Simulation summary

Calculations on ordered In0.6Ga0.4As0.6Sb0.4 [Imm2] with PET-MAD-S 1.6 (machine-learned potential) yield a minimum optical phonon frequency ω_min at the Γ point (imaginary modes negative) of 36.06 cm^-1.

With AM05, we obtain for a Cs2GeCl4Br2(101) slab [I4/mmm] (11.9 Å film) an ionization potential of 5.93 eV.

With r2SCAN, we obtain for Pd3Se4 [C2/m] a N(E) within ~0.2 eV of E_F of 0.439 states/eV per atom.

Calculations on an arsenic-on-oxygen substitution (site 1 of 2) in Sn3O4 [P2_1/c] (1 in 16) with r²SCAN+rVV10 (remark: doubtful: the moment doesn't fit the electron count, so bands are partly filled on this k-mesh) yield a M_tot per cell of 0.852 μB and a maximum atom-resolved spin moment of 0.177 μB.

Calculations on a BaMg2AgZn(100) slab [I4mm] (4.6 Å film) with HSE06 yield a calculated band gap of 0.00 eV.

With GAM, we obtain for Ba4AlInSn2As2 [Pm] a cell volume per atom of 39.9 Å3/atom.

Calculations on an isolated sheet of kermesite (Sb2OS2) [P-1] (2 layers) with BLYP+D3 yield an electron affinity χ of 3.24 eV.

With HSE12s, we obtain for a Mg3Si2(100) slab [P4_32_12] (10.4 Å film) a N(E) within ~0.2 eV of E_F of 0.177 states/eV per atom.

Calculations on the (001) surface of Ta2Sn [I4/mmm] (9.0 Å film) with PBEsol yield a surface formation energy of 3.58 J/m2.

Calculations on a Ti3ZnAl(110) slab [Cmcm] (7.6 Å film) with r2SCAN yield a N(E) within ~0.2 eV of E_F of 1.074 states/eV per atom.

Calculations on a KAuTe2(100) slab [P4/mbm] (4.0 Å film) with revTPSS yield an ionization potential of 5.02 eV.

With LDA, we obtain for a neutral chromium antisite on the niobium site in Nb2Cr3Si [P6_3/mmc] (36-atom cell) a N(E) within ~0.4 eV of E_F of 0.707 states/eV per atom.

With HSE06, we obtain for Zr3Ni4As2Sb2 [I-42m] a cell volume per atom of 18.5 Å3/atom.

Calculations on a neutral magnesium vacancy in MgFeAlO4 [Imma] (28-atom cell) with TASK yield a M_tot per cell of 0.000 μB and a maximum atom-resolved spin moment of 4.144 μB.

With rev-vdW-DF2, we obtain for a sheet of Mg2SeI2 [R-3m] (3 layers) an electron affinity χ of 3.73 eV.

Calculations on a NaAcTe2(11-20) slab [R-3m] (9.4 Å film) with N12-SX yield an electron affinity χ of 2.27 eV.

Calculations on a Ru2Co3Ni2(11-20) slab [R3m] (6.4 Å film) with PBEsol yield a vacuum work function of 4.61 eV.

With r²SCAN-L, we obtain for an isolated sheet of ordered Hf0.5Zr0.5Se1.5Te0.5 [C2/m] (3 layers) an electron affinity χ of 5.08 eV.

Calculations on a strontium-on-yttrium substitution in YScIn2N4 [P2_1/m] (1 in 4) with PET-OMat-S+D3(BJ) (machine-learned potential) yield a substitution energy of 3.13 eV.

With r2SCAN, we obtain for a hafnium-on-yttrium substitution in YRh3Cu2 [P6/mmm] (1 in 6) (remark: doubtful: the cell's symmetry or starting geometry may have kept it from a lower structure) a unit-cell parameter a of 5.196 Å, a c-axis length of 4.024 Å, a ⟨d⟩ from the doped site to its 18 NNs of 3.149 Å and a lattice volume change on a per-atom basis of -0.826 %.

With r2SCAN, we obtain for a RbSnCl3(100) slab [P2_1/m] (11.0 Å film) a calculated lowest direct bandgap of 3.761 eV.

With MACE-MPA-0+D3(BJ) (machine-learned potential), we obtain for Ba2AuN [R-3m] a minimum optical phonon frequency ω_min at the Γ point (imaginary modes negative) of 58.37 cm^-1.

With PBEsol, we obtain for a nickel-on-copper substitution in Pt2CuAl [P4/mmm] (1 in 8) a substitution energy of 0.09 eV.

With TASK, we obtain for a neutral Ni vacancy in ScNiAlO4 [Imma] (28-atom cell) (remark: not the ground state) a M_tot per cell of 3.993 μB and a maximum atom-resolved spin moment of 1.618 μB.